Computed values

Sr2LaRuO6 (space group P2_1/c, no. 14) was studied in r2SCAN, where its energy separation to the next valence band of the same spin equals 0.06 eV. Within r2SCAN+U, K2TlUBr8 (space group P2/m) is found to have an energy separation to the next valence band of the same spin of 0.17 eV. MnInF5 (space group Immm, no. 71) was studied in r2SCAN+U, where its energy separation to the next valence band of the same spin equals 1.18 eV. BaAg(SO4)2 (space group C2/m) was studied in r2SCAN, where its energy separation to the next valence band of the same spin equals 0.13 eV. RbTlPaCl6 (space group P-31c, no. 163) was studied in r2SCAN+rVV10, where its energy separation to the next valence band of the same spin equals 0.00 eV and its splitting between the highest spin-up and highest spin-down valence states equals 2.45 eV. Within r2SCAN, Cs3HgF6 (space group P2_1/c, no. 14) is found to have an energy separation to the next valence band of the same spin of 0.00 eV. AgCrO4 (space group P2_1/c, no. 14) was studied in r2SCAN+rVV10, where its energy separation to the next valence band of the same spin equals 0.00 eV. Within r2SCAN, K3Ca2IrO6 (space group C2/m, no. 12) is found to have an energy separation to the next valence band of the same spin of 0.29 eV. Within r2SCAN+U, LuCrO2 (space group P2/c, no. 13) is found to have an energy separation to the next valence band of the same spin of 0.40 eV. Within r2SCAN, RbYb(SO4)2 (space group P2/c, no. 13) is found to have an energy separation to the next valence band of the same spin of 0.00 eV and a splitting between the highest spin-up and highest spin-down valence states of 0.13 eV. Within r2SCAN, LiGdS2 (space group R-3m, no. 166) is found to have an energy separation to the next valence band of the same spin of 0.10 eV. Co15O28 (space group P-1, no. 2) was studied in r2SCAN+U, where its energy separation to the next valence band of the same spin equals 0.00 eV. Within r2SCAN, MgFeB14 (space group Imma, no. 74) is found to have an energy separation to the next valence band of the same spin of 0.00 eV. KMnCl3 (space group Pm-3m) was studied in r2SCAN+U, where its energy separation to the next valence band of the same spin equals 0.00 eV. CsCaUCl6 (space group P-31c, no. 163) was studied in r2SCAN+U, where its energy separation to the next valence band of the same spin equals 0.00 eV. Fr2NiF5 (space group P4/mmm, no. 123) was studied in r2SCAN+U, where its energy separation to the next valence band of the same spin equals 0.35 eV. C22H22Cl2CuN2O8S2 (space group P-1) was studied in r2SCAN+rVV10, where its energy separation to the next valence band of the same spin equals 0.61 eV and its splitting between the highest spin-up and highest spin-down valence states equals 0.24 eV. Within r2SCAN+U+rVV10, FrFeI3 (space group C2/c, no. 15) is found to have an energy separation to the next valence band of the same spin of 0.00 eV. Within r2SCAN+rVV10, Tl2CeBiSe4 (space group P2/m) is found to have an energy separation to the next valence band of the same spin of 0.64 eV and a splitting between the highest spin-up and highest spin-down valence states of 0.63 eV. Within r2SCAN+U+rVV10, BaCrCl4 (space group C2/m) is found to have an energy separation to the next valence band of the same spin of 0.06 eV. Sr2MgRhO6 (space group I4/m, no. 87) was studied in r2SCAN, where its energy separation to the next valence band of the same spin equals 0.00 eV. FeHP2O7 (space group P21/c) was studied in r2SCAN+U, where its energy separation to the next valence band of the same spin equals 0.00 eV. Within r2SCAN, CsSr2PuO5 (space group Immm) is found to have an energy separation to the next valence band of the same spin of 0.12 eV. SrMn3(AsO4)3 (space group Imma) was studied in r2SCAN+U, where its energy separation to the next valence band of the same spin equals 0.00 eV.